Formula  System  Functional  Length of the B–N bond to the leaving group [angstrom]  Magnitude of the imaginary vibrational frequency [1/cm]
third transition state in the aqueous cleavage of the B-N bond of B(NH2)2-NHB(NH2)2 (a cluster model of boron nitride) by water (helped by H3PO4)  3 further explicit waters, etchant at 1 mol/L, associative path; at this point: H transfer  B3LYP-D4/C-PCM  1.538  1040
sixth transition state in the aqueous cleavage of the B-N bond of B(NH2)2-NHB(NH2)2 (a cluster model of boron nitride) by acid hydrolysis with H3O⁺  3 further explicit waters, etchant at 1 mol/L, associative path; at this point: B-N breaks  B3LYP-D4/C-PCM  2.351  149